Calculated properties

Within transition-state theory on rev-vdW-DF2//r2SCAN+rVV10, the etch step (*N)2SiF2 + HF(g) → (*N)SiF3 + *NH (HF breaking the Si-N back bond, with a neighbouring group of the surface as the proton's relay; once the site has reacted with 1 HF) on a-Si3N4 with 4.3 NH2/nm² and 4.3 NH/nm² (at the Si that starts bonded to F at 1.59, F at 1.61, N at 1.73 and N at 1.75 Å, whose 1.73 Å bond breaks, 1.16 nm² cell) (remark: r2SCAN+rVV10 missed its lab check on barriers; a proton is already shared or passed in the adsorbed state; its edge-sharing tetrahedra may be unusually reactive; one patch of a glass that a learned potential made; one site of one small amorphous model; the surface is metastable, as it has a lower form) is found to have a common logarithm of the rate coefficient in s⁻¹ for crossing the barrier from the adsorbed state at 25 °C of -19.6, a common logarithm of the rate coefficient in s⁻¹ for crossing the barrier from the adsorbed state at 250 °C of -5.7 and a common logarithm of the rate coefficient in s⁻¹ for crossing the barrier from the adsorbed state at 600 °C of 1.7.